Simulation summary

Hf-site Sc in monoclinic HfO2 (charge 0, spin 1/2, about C1 symmetry, nucleus: Hf with 7 O at 2.04 to 2.23 Å, 2.23 Å from the atom with the most spin) was studied in HSE06 (remark: a lower, rearranged state exists; the isotropic part lacks core polarization), where its smallest-magnitude principal value of the ¹⁷⁷Hf hyperfine tensor equals -13.4 MHz, its ¹⁷⁷Hf HFC principal value Aii (second largest in magnitude) equals -14.2 MHz and its ¹⁷⁷Hf HFC principal value Aii (greatest in magnitude) equals -15.8 MHz.